Crystal; Case; Theory; Lattice thermal conductivity [W/(m K)]; Lattice thermal conductivity in 100 nm grains [W/(m K)]; Lattice thermal diffusivity [mm²/s]; lab value
filled skutterudite CeFe₄P₁₂; 300 K; DFT-r2SCAN; 21; 12; 8.3; thermal conductivity 14 W/(m K) (filled skutterudite, polycrystal, 300 K, total, hot-pressed, 99% dense, p-type)